Calculated properties

freestanding HfO2 membrane with (100) faces and 6 cation layers, derived from the centrosymmetric Pbcn polymorph, indexed on a 4.9 × 5.7 × 5.2 Å cell, bare by PBEsol on r2SCAN+rVV10 geometries (remark: not checked against measurements) -> γ_surf (mean of both faces) 1.9 J/m², ΔE vs. bulk monoclinic (P21/c) 729.8 meV per cation, bulk energy difference ΔE, parent phase minus monoclinic (P21/c) phase 133.1 meV per cation, abs. face-to-face vacuum-level offset 0.00 eV